{"formula": "α-cristobalite SiO2(101) with 4.9 single silanols per nm²", "case": "C atom (in a molecule with no bond to the surface; bonded to H, 2 C and Ru; one of 5 alike) of intact adsorbed (2,4-dimethylpentadienyl)(ethylcyclopentadienyl)ruthenium, coverage 0.61 per nm²", "xc": "r2SCAN ΔSCF on r2SCAN+rVV10 geometries", "remark": "not checked against measurements", "core-level C 1s binding-energy shift (relative to C bonded to H, 2 C and Ru in gaseous Ru(EtCp)(dmpd), a mean over 5 such atoms) [eV]": 0.34, "initial-state part of the C 1s shift (relative to C bonded to H, 2 C and Ru in gaseous Ru(EtCp)(dmpd), a mean over 5 such atoms) [eV]": 0.85, "final-state (screening) part of the C 1s shift (relative to C bonded to H, 2 C and Ru in gaseous Ru(EtCp)(dmpd), a mean over 5 such atoms) [eV]": -0.51}
{"formula": "hydroxyl-terminated α-Al2O3(0001) at a bridging OH coverage of 15.3 nm⁻²", "case": "C atom (in a molecule with no bond to the surface; bonded to 3 H and O) of intact adsorbed Hf(MeCp)2Me(OMe), coverage 0.73 × 10¹⁴ cm⁻²", "xc": "HSE06 ΔSCF on r2SCAN+rVV10 geometries", "remark": "not checked against measurements", "core-level C 1s binding-energy shift (relative to C bonded to 3 H and O in gaseous Hf(MeCp)2Me(OMe)) [eV]": -1.13}
{"formula": "HfO2(001) (monoclinic, hydroxylated, bridging OH at 7.6 nm⁻²)", "case": "C atom (bonded to H and 2 C) of intact adsorbed hexafluoroacetylacetone (enol), coverage 0.95 × 10¹⁴ cm⁻²", "xc": "r2SCAN ΔSCF on r2SCAN+rVV10 geometries", "remark": "not checked against measurements; at best metastable, as a reacted form is lower", "core-level C 1s binding-energy shift (relative to C bonded to H and 2 C in gaseous Hhfac) [eV]": -2.28, "initial-state part of the C 1s shift (relative to C bonded to H and 2 C in gaseous Hhfac) [eV]": -0.84, "final-state (screening) part of the C 1s shift (relative to C bonded to H and 2 C in gaseous Hhfac) [eV]": -1.44}
{"formula": "bare (0001)-oriented ruthenium surface", "case": "C atom (in C2H6N; bonded to 3 H and N; one of 4 alike) of the adsorbed product of the step Ti(NMe2)3* → Ti(NMe2)2* + NMe2* (earlier: Ti(NMe2)4 dissociates at its bond to NMe2), coverage 0.99 × 10¹⁴ cm⁻²", "xc": "PBEsol ΔSCF on r2SCAN+rVV10 geometries", "remark": "not checked against measurements; the product may have lower forms", "core-level C 1s binding-energy shift (relative to C bonded to 3 H and N in gaseous Ti(NMe2)4, a mean over 8 such atoms, after adding the adsorbate-free surface's work function) [eV]": -0.33}
{"formula": "amorphous Si3N4 with 4.3 NH2 and 4.3 NH per nm²", "case": "C atom (in a molecule with no bond to the surface; bonded to 2 H, O and C) of intact adsorbed EtOH, coverage 0.86 per nm²", "xc": "PBEsol ΔSCF on r2SCAN+rVV10 geometries", "remark": "not checked against measurements; one small patch, and a learned potential made the glass; the surface is metastable, as it has a lower form", "core-level C 1s binding-energy shift (relative to C bonded to 2 H, O and C in gaseous EtOH) [eV]": -1.57}
{"formula": "(0001)-oriented hexagonal La2O3 with a hydroxylated surface carrying 10.0 OH sites per nm²", "case": "C atom (in C2H3O2; bonded to 2 O and C) of reacted acetic acid (split into C2H3O2 (on La) and H (on O)), coverage 0.83 × 10¹⁴ cm⁻²", "xc": "r2SCAN ΔSCF on r2SCAN+rVV10 geometries", "remark": "not checked against measurements; one of several forms of this termination; the surface is metastable, as it has a lower form; other products may be lower; a little less sure, as it converged slowly", "core-level C 1s binding-energy shift (relative to C bonded to 2 O and C in gaseous AcOH) [eV]": -2.87, "final-state (screening) part of the C 1s shift (relative to C bonded to 2 O and C in gaseous AcOH) [eV]": -1.76}
{"formula": "bare 4H-polytype SiC(11-20)", "case": "C atom (in CH3; bonded to 3 H, and to Si of the surface) of reacted SiMe3(NMe2) (split into C4H12NSi (on C and Si) and CH3 (on Si)), coverage 0.93 × 10¹⁴ cm⁻²", "xc": "PBEsol ΔSCF on r2SCAN+rVV10 geometries", "remark": "not checked against measurements; other products may be lower", "core-level C 1s binding-energy shift (relative to C bonded to 3 H and Si in gaseous SiMe3(NMe2)) [eV]": -0.88}
{"formula": "ZrO2(001) (monoclinic, hydroxylated, bridging OH at 7.5 nm⁻²)", "case": "C atom (in C4H10AlO; bonded to 3 H and C; one of 2 alike) of the adsorbed product of the step O-H* + AlMe2(OiPr) → O-AlMe(OiPr)* + CH4, coverage 0.93 × 10¹⁴ cm⁻²", "xc": "HSE06 ΔSCF on r2SCAN+rVV10 geometries", "remark": "not checked against measurements; the product may have lower forms", "core-level C 1s binding-energy shift (relative to C bonded to 3 H and C in gaseous AlMe2(OiPr)) [eV]": -0.86}